Computed values

| Crystal | System | measured | Functional | Calculated band gap [eV] |
|---|---|---|---|---|
| Cu3Au-type InPt3 | +1.2% uniaxial strain parallel to [001] | unstrained InPt3 (Cu3Au type, Pm-3m): band gap = 0 eV (a metal, no gap) | r2SCAN | 0.00 |